{"compound": "pristine Mo(110)", "system": "surface Mo atom (bonded to 10 Mo, and to Cl of the adsorbate; 0.1 Å above the adsorbate-free surface's top heavy atom; one of 4 alike) beside intact adsorbed TaCl5, surface coverage 0.89 nm⁻²", "method": "r²SCAN ΔSCF on r²SCAN+rVV10 geometries", "remark": "its lab check passed, but had no case like this; at best metastable, as a reacted form is lower", "molybdenum 3d5/2 electron binding energy below the Fermi level after calibration against a single experimental peak [eV]": 227.75, "Mo 3d5/2 chemical shift referenced to the substrate's own Mo 3d5/2 line [eV]": -0.15, "initial-state part of BE(Mo 3d5/2) − BE(substrate Mo 3d5/2) [eV]": -0.01, "relaxation contribution to the Mo 3d5/2 chemical shift with respect to the substrate peak [eV]": -0.14}